{"formula": "Mg5Cu2As4", "sg": "P-4m2", "case": "(112) face", "xc": "r²SCAN", "surface energy σ [J/m²]": 0.6}
{"formula": "TiTcO4", "sg": "C2/m", "xc": "r²SCAN+U", "G [GPa]": 93, "elastic modulus (E) [GPa]": 244}
{"formula": "RaGeF6", "sg": "F-43m", "xc": "r²SCAN", "G [GPa]": 7, "elastic modulus (E) [GPa]": 20}
{"formula": "Al2Ti3O5", "sg": "P-3", "case": "no spin", "xc": "r²SCAN+U", "atomic volume [A^3/atom]": 11}
{"formula": "SrBiCoSbO6", "sg": "Pc", "xc": "r²SCAN+U", "E_compound − E_competing phases [meV/atom]": 18}
{"formula": "Fe2AlVO6", "sg": "P1", "xc": "r²SCAN+U", "remark": "the magnetic order is undecided", "maximum local magnetic moment [μ_B]": 3.85, "magnetization [T]": 0.00}
{"formula": "MnScTiS4", "sg": "Imma", "case": "(011) face", "xc": "r²SCAN", "surface energy σ [J/m²]": 0.7}
{"formula": "MgNiFeRuO6", "sg": "R3", "xc": "r²SCAN+U", "density ρ [g/cc]": 5.43, "E_compound − E_competing phases [meV/atom]": 18}
{"formula": "NiAs-type CoSb", "sg": "P6_3/mmc", "xc": "r²SCAN", "net spin moment [μB/atom]": 0.0}
{"formula": "Na2NbSe3", "sg": "P-31m", "xc": "r²SCAN+rVV10", "remark": "the magnetic order is undecided", "maximum local magnetic moment [μ_B]": 0.71, "magnetization [T]": 0.09, "unsigned degree of spin polarisation at EF [%]": 100, "E(lowest non-FM order) − E(FM) [meV per magnetic atom]": 3}
{"formula": "Sr2VO4F", "sg": "I4_1/amd", "xc": "r²SCAN", "atomic volume [A^3/atom]": 18}
{"formula": "CoAlBO4", "sg": "Pnma", "xc": "r²SCAN+U", "calculated smallest valence-to-conduction band separation at the same k-point [eV]": 3.38}